Simulation summary

When ordered GeTe0.25S0.75 (space group Pm-3m) is calculated with DFT (PBEsol), the heat of formation is -0.16 eV per atom.
When rocksalt NbC is calculated with DFT-LDA (remark: doubtful: it includes the strain energy of another functional's geometry), the heat of formation is -0.64 eV per atom. As measured, it has a formation enthalpy of -0.7328 eV/atom (cubic, 298 K).
When a 2D form of InS (space group P63/mmc) (number of layers: 1) is calculated with MACE-MPA-0+D3(BJ) (machine-learned potential), the heat of formation is -0.55 eV per atom.
When Ga3AlN2AsP (space group Cm) is calculated with r2SCAN meta-GGA (remark: doubtful: it includes the strain energy of another functional's geometry), the heat of formation is -0.41 eV per atom.
When TiAl2 (space group I41/amd) is calculated with DFT (PBE), the heat of formation is -0.44 eV per atom.
We ran MACE-MPA-0 (machine-learned potential) on Al5InSb6 (space group P31m) and found that its heat of formation is -0.16 eV per atom.
When vacancy-ordered double perovskite Cs2SnCl6 (space group Fm-3m) is calculated with MACE-MPA-0 (machine-learned potential), the heat of formation is -1.66 eV per atom.
When Zn2Ga2InAlO8 (space group C2/m) is calculated with DFT (PBEsol), the heat of formation is -1.99 eV per atom.
We ran r2SCAN meta-GGA on Zn10S6TeSe3 (space group P1) (remark: doubtful: it includes the strain energy of another functional's geometry) and found that its heat of formation is -0.89 eV per atom.
When CuLaOSe (space group P4/nmm) is calculated with DFT (PBEsol), the heat of formation is -2.05 eV per atom.
When ordered Mg0.75Cd0.25O (space group Pm-3m) is calculated with r2SCAN meta-GGA, the heat of formation is -2.44 eV per atom.
When TiSSe (space group R3m) is calculated with DFT-LDA (remark: doubtful: it includes the strain energy of another functional's geometry), the heat of formation is -1.19 eV per atom.